Calculated properties

Within DFT (r2SCAN), Va_Pd⁰ (site 4 of 5) in ordered Ba0.5Ca0.5Pd5 [Pmmm] (24-site supercell, all Δμ = 0 relative to the elemental phases) is found to have a formation energy of 0.85 eV.
Va_Ti⁰ (5-fold site) in BaTi4O6 (barium titanium oxide) [P4/mmm] (33-site supercell, all Δμ = 0 relative to the elemental phases) was studied in SevenNet-0 (machine-learned potential), where its formation energy equals 3.06 eV.